With LDA, we obtain for polar orthorhombic Hf0.5Zr0.5O2 (space group 29) with cation-site Be at 3.12% and compensating O vacancies on 1.56% of the O sublattice (mechanically free, single Zr16Hf15BeO63 SQS, monodomain, long axis as 1, polarization as 3, sign of P taken from the fluorite reference) (remark: not checked against measurements) an e33 of -1.52 C/m2, an e31 of -1.03 C/m2, an e32 of -1.49 C/m2, an e15 of -0.13 C/m2 and an e24 of 0.74 C/m2. Calculations on polar orthorhombic Hf0.5Zr0.5O2 (space group 29) with cation-site Mg at 6.25% and compensating O vacancies on 3.12% of the O sublattice ((111)-oriented film, ε = 0% (biaxial), one Hf15Zr15Mg2O62 special quasirandom structure, monodomain, x1 along the long cell axis, x3 along P referenced to fluorite) with r2SCAN+rVV10 (remark: not checked against measurements) yield an e33 of -0.91 C/m2, an e31 of -0.69 C/m2, an e32 of -1.17 C/m2, an e15 of -0.01 C/m2 and an e24 of 0.70 C/m2. Calculations on polar orthorhombic (Pca21) ZrO2 with Ca on 3.12% of the cation sites and compensating vacancies on 1.56% of the O sites ((111) film at +2% biaxial strain, one quasi-random Zr31CaO63 cell, single domain, axis 1 the long one and 3 along the polarization as counted from fluorite) with PBEsol (remark: not checked against measurements) yield an e33 of -1.18 C/m2, an e31 of -1.71 C/m2, an e32 of -1.86 C/m2, an e15 of -0.29 C/m2 and an e24 of 0.83 C/m2. Calculations on polar orthorhombic (Pca21) HfO2 with Al on 6.25% of the cation sites and Ta on 6.25% of the cation sites (stress-free, one quasi-random Hf28Al2Ta2O64 cell, single domain, axis 1 the long one and 3 along the polarization as counted from fluorite) with HSE06 (remark: not checked against measurements) yield an e33 of -1.66 C/m2, an e31 of -3.00 C/m2, an e32 of -1.70 C/m2, an e15 of -0.58 C/m2 and an e24 of 0.57 C/m2.